LDA run on polar orthorhombic (Pca21) HfO2 with Y on 3.12% of the cation sites and P on 3.12% of the cation sites, stress-free, one quasi-random Hf30YPO64 cell, uniform polarization reversal with oxygen crossing the cation planes, through Pbcm (remark: the same calculation in r2SCAN+rVV10 missed its lab check; real films switch at far lower fields) finished: intrinsic coercive field from the path's steepest slope (forward) = 31.7 MV/cm, intrinsic coercive field from the path's steepest slope (backward) = 34.1 MV/cm
PBEsol run on Gd-substituted polar orthorhombic HfO2 with Gd on 6.25% of cation sites and 1.56% of the O sites vacant to compensate it, Hf30Gd2O63 SQS (one configuration), (111) film strained biaxially by -2%, collective polarization reversal, anions crossing the cation planes, Pbcm-mediated (remark: the same calculation in r2SCAN+rVV10 missed its lab check; real films switch at far lower fields) finished: intrinsic coercive field from the path's steepest slope (forward) = 16.8 MV/cm, intrinsic coercive field from the path's steepest slope (backward) = 16.9 MV/cm
PBEsol run on Sr-substituted polar orthorhombic Hf0.5Zr0.5O2 with Sr on 3.12% of cation sites and 1.56% of the O sites vacant to compensate it, Zr16Hf15SrO63 SQS (one configuration), (001) film strained biaxially by -2%, collective polarization reversal, anions crossing the cation planes, Pbcm-mediated (remark: the same calculation in r2SCAN+rVV10 missed its lab check; real films switch at far lower fields) finished: intrinsic coercive field from the path's steepest slope (forward) = 19.2 MV/cm, intrinsic coercive field from the path's steepest slope (backward) = 20.5 MV/cm
r2SCAN+rVV10 run on hexagonal wurtzite GaN with 4.17% anion-site P doping, Ga48P2N46 cell relaxed to zero stress, spatially uniform P reversal passing through the layered hexagonal configuration (remark: this method missed its lab check; real films switch at far lower fields) finished: intrinsic coercive field from the path's steepest slope (forward) = 38.9 MV/cm, intrinsic coercive field from the path's steepest slope (backward) = 38.8 MV/cm
r2SCAN run on wurtzite GaN co-doped with Mg (8.33% of cation sites) and Zr (8.33% of cation sites), film orientation (0001), biaxial strain -2%, one Ga40Mg4Zr4N48 SQS, switching path: uniform, via layered hexagonal (remark: the same calculation in r2SCAN+rVV10 missed its lab check; real films switch at far lower fields) finished: intrinsic coercive field from the path's steepest slope (forward) = 42.0 MV/cm, intrinsic coercive field from the path's steepest slope (backward) = 41.7 MV/cm
r2SCAN run on Zn-substituted polar orthorhombic Hf0.5Zr0.5O2 with Zn on 3.12% of cation sites and 1.56% of the O sites vacant to compensate it, Zr16Hf15ZnO63 SQS (one configuration), (111) film strained biaxially by -2%, collective polarization reversal, anions crossing the cation planes, Pbcm-mediated (remark: the same calculation in r2SCAN+rVV10 missed its lab check; real films switch at far lower fields) finished: intrinsic coercive field from the path's steepest slope (forward) = 15.5 MV/cm, intrinsic coercive field from the path's steepest slope (backward) = 16.1 MV/cm
LDA run on wurtzite Al0.67Sc0.33N co-doped with Ca (4.17% of cation sites) and Hf (4.17% of cation sites), cell relaxed to zero stress, single Al28Sc16Hf2Ca2N48 SQS, all units switched together via the layered hexagonal phase (remark: the same calculation in r2SCAN+rVV10 missed its lab check; real films switch at far lower fields) finished: intrinsic coercive field from the path's steepest slope (forward) = 6.1 MV/cm, intrinsic coercive field from the path's steepest slope (backward) = 4.6 MV/cm
r2SCAN+rVV10 run on wurtzite AlN co-doped with Zn (8.33% of cation sites) and Ti (8.33% of cation sites), film orientation (0001), biaxial strain +1%, one Al40Zn4Ti4N48 SQS, switching path: uniform, via layered hexagonal (remark: this method missed its lab check; real films switch at far lower fields) finished: intrinsic coercive field from the path's steepest slope (forward) = 27.4 MV/cm, intrinsic coercive field from the path's steepest slope (backward) = 26.7 MV/cm